When double perovskite Ba2CaTeO6 is calculated with AFQMC on cohesion (against r²SCAN), the auxiliary-field quantum Monte Carlo correction to the cohesive energy is -0.05 eV/atom.